Computed values

According to ωB97M-V/SMD//B3LYP-D4, the second intermediate in the aqueous cleavage of the B-N bond of B(OH)2-NHSiH3 (a cluster model of SiBN) by OH⁻ (3 further explicit waters, etchant at 1 mol/L, associative path; at this point: adduct) has a WBI of the B–N bond to the leaving group of 0.51, an IAO charge on the central B atom of 0.86 e and an intrinsic atomic orbital (IAO) charge of the departing nitrogen of -0.89 e. According to ωB97M-V/SMD//B3LYP-D4, the second intermediate in the aqueous cleavage of the B-N bond of B(OH)2-NHBH2 (a cluster model of boron nitride) by acid hydrolysis with H3O⁺ (3 further explicit waters, etchant at 1 mol/L, associative path; at this point: adduct) has a WBI of the B–N bond to the leaving group of 0.45, an IAO charge on the central B atom of 0.93 e and an intrinsic atomic orbital (IAO) charge of the departing nitrogen of -0.76 e. At the ωB97M-V/SMD//B3LYP-D4 level, the first transition state of B-N bond breaking in the wet etching of SiBN by aqueous HF$_{2}$⁻ (cluster model B(OH)$_{2}$-NHSiH$_{3}$) (3 further explicit waters, etchant at 1 mol/L, associative path; at this point: B-F forms and H transfer) shows a WBI of the B–N bond to the leaving group of 0.98, an IAO charge on the central B atom of 0.86 e, an intrinsic atomic orbital (IAO) charge of the departing nitrogen of -1.03 e and a Wiberg bond index of the forming B–F bond of 0.26. At the ωB97M-V/SMD//B3LYP-D4 level, the first intermediate in the aqueous cleavage of the B-N bond of B(OH)2-NHB(NH2)2 (a cluster model of boron nitride) by F⁻ (3 further explicit waters, etchant at 1 mol/L, associative path; at this point: adduct) shows a WBI of the B–N bond to the leaving group of 0.78, an IAO charge on the central B atom of 0.90 e, an intrinsic atomic orbital (IAO) charge of the departing nitrogen of -0.88 e and a Wiberg bond order (WBO) of the new boron–fluorine bond of 0.65.